DFT results

crystal & space group & system & theory & result \\
\hline
RhPd2In4 & I4/mmm & neutral Rh-on-In antisite, 28-atom cell & HISS & density of states within about 0.4 eV of the Fermi level 0.328 states/eV per atom \\
Hf$_{4}$InGaN$_{2}$ & P$\bar{6}$m2, No. 187 & sulfur-on-nitrogen substitution, 1/8 substitution & MGGAC & density of states within about 0.4 eV of the Fermi level 0.321 states/eV per atom \\
1T-NbS2 & P-3m1 & Zn substituting for Nb, 25% Zn & HSE06+D3(BJ) & density of states within about 0.4 eV of the Fermi level 0.261 states/eV per atom \\
PtZn$_{3}$ & Pm$\bar{3}$m, No. 221 & neutral zinc on the platinum site, periodic cell with 32 atoms & DFT (r2SCAN) & density of states within about 0.4 eV of the Fermi level 0.278 states/eV per atom \\
Y4CBi2 & Fmmm & - & DFT (r2SCAN) & density of states within about 0.4 eV of the Fermi level 0.680 states/eV per atom \\
Ta$_{4}$AlSi & P4/mcc, No. 124 & neutral silicon vacancy, periodic cell with 24 atoms & r²SCAN-L & density of states within about 0.4 eV of the Fermi level 0.622 states/eV per atom \\
Hf$_{4}$Co$_{7}$Ge$_{6}$ & Im$\bar{3}$m, No. 229 & vanadium-on-cobalt substitution (6-fold site), x_V = 7.14% & hybrid DFT (HSE06) & density of states within about 0.4 eV of the Fermi level 0.300 states/eV per atom \\
Heusler TiCo$_{2}$Al & Fm$\bar{3}$m, No. 225 & hafnium-on-cobalt substitution, 1/16 substitution & v2-sregTM & density of states within about 0.4 eV of the Fermi level 0.452 states/eV per atom; spin polarisation near the Fermi level 58.67 %; net spin moment of the cell 8.998 μB; largest spin moment on one atom 0.979 μB \\
SrCuMnSe$_{3}$ & Cmcm, No. 63 & - & DFT (r2SCAN) & density of states within about 0.4 eV of the Fermi level 0.435 states/eV per atom; spin polarisation near the Fermi level 72.72 %; largest spin moment on one atom 4.242 μB \\
Nb$_{2}$Fe & I4/mcm, No. 140 & - & WC & density of states within about 0.4 eV of the Fermi level 1.179 states/eV per atom \\
Y$_{2}$Mg$_{3}$Si$_{2}$ & P$\bar{1}$, No. 2 & - & DFT (r2SCAN) & density of states within about 0.4 eV of the Fermi level 0.447 states/eV per atom \\
Co$_{2}$Cu$_{5}$Al$_{5}$ & P3m1, No. 156 & platinum-on-cobalt substitution (next to 6 Al and 6 Co), x_Pt = 16.7% & DFT (r2SCAN) & density of states within about 0.4 eV of the Fermi level 0.387 states/eV per atom; spin polarisation near the Fermi level -13.60 %; net spin moment of the cell 6.122 μB; largest spin moment on one atom 1.444 μB \\